[r2SCAN+SOC] Mg3Si2 [P4/mbm]: average DOS within approximately ±0.4 eV of the Fermi level = 0.263 states/eV per atom
[GGA-PBEsol] Ta2Nb2VN5 [P-6m2], neutral V-on-Ta antisite, 40-atom cell: average DOS within approximately ±0.4 eV of the Fermi level = 0.164 states/eV per atom
[LDA] Co3AgCu3 [R3m], (11-20) surface, 6.4 Å film: work function = 4.36 eV
[PBEsol+D3] Na2AgTlF6 [R3], neutral thallium on the sodium site (Tl_Na) (site 2 of 2), 30 atoms per supercell, pure elements as reference (remark: doubtful: it includes the strain energy of another functional's geometry): formation energy = 2.17 eV
[LDA] ordered Ga0.6Al0.4P0.4As0.6 [Cm], substitutional zinc impurity at the aluminum site (Zn_Al) (site 2 of 2), 1 of 6 replaced: calculated largest gap near EF = 1.300 eV, calculated E_LUMO − E_HOMO = 0.000 eV
[DD-RSH-CAM] Y2ScN3 [Cmc2_1], substitutional cadmium impurity at the scandium site (Cd_Sc), x_Cd = 25% (remark: doubtful: the moment doesn't fit the electron count, so bands are partly filled on this k-mesh): calculated largest gap near EF = 1.921 eV, calculated E_LUMO − E_HOMO = 0.000 eV, total spin magnetic moment of the cell = 0.750 Bohr magnetons, maximum local spin moment = 0.184 Bohr magnetons
[LDA] IrNiO4 (110) surface [I4_1md], 8.8-Å-thick slab: work function = 6.62 eV
[HSE] Mg4Au3In (10-10) surface [R-3m], 6.8-Å-thick slab (remark: doubtful: it includes the strain energy of another functional's geometry): E_surf = 0.83 J/m²
[vdW-DF2] CuGa2AsSe2 [I-4m2], substitutional bismuth impurity at the selenium site (Bi_Se), 1 of 10 replaced (remark: doubtful: the moment doesn't fit the electron count, so bands are partly filled on this k-mesh): total spin magnetic moment of the cell = 0.547 Bohr magnetons, maximum local spin moment = 0.171 Bohr magnetons
[HISS] GaAl2AsSb2 (100) surface [I-4m2], 8.5-Å-thick slab: calculated VBM–CBM gap = 1.48 eV
[optB86b-vdW] YB2C (010) surface [Pbam], 13.6-Å-thick slab: work function = 3.45 eV
[mBEEF] Mg4ZrAg5 [P4/mmm], (110) surface, 9.0 Å film (remark: doubtful): average DOS within approximately ±0.2 eV of the Fermi level = 0.582 states/eV per atom